Computed values

r2SCAN predicts that Sr₂Au₄GaAl₃ [P4̄m2, no. 115] has an electronic density of states at the Fermi level N(EF) of 0.44 per eV per atom.

r2SCAN predicts that Ba₄GaSi₃ [Pmm2, no. 25] has an electronic density of states at the Fermi level N(EF) of 0.36 per eV per atom.

r²SCAN+rVV10 predicts that Ni₂SnSe₃ [R3̄m, no. 166] has an electronic density of states at the Fermi level N(EF) of 0.42 per eV per atom.

r2SCAN predicts that Np₂Rh₃Ir₃ [Pmmm, no. 47] has an electronic density of states at the Fermi level N(EF) of 0.92 per eV per atom.

r2SCAN gives LaNi₂Sb₂ [P4/nmm, no. 129] an electronic density of states at the Fermi level N(EF) of 0.43 per eV per atom.

r2SCAN gives BaPdScS₃ [Cmcm, no. 63] an electronic density of states at the Fermi level N(EF) of 0.60 per eV per atom.

r2SCAN gives VRh [Cmmm, no. 65] an electronic density of states at the Fermi level N(EF) of 0.46 per eV per atom.

r2SCAN predicts that MgCoB₄ [Pbam, no. 55] has an electronic density of states at the Fermi level N(EF) of 0.12 per eV per atom.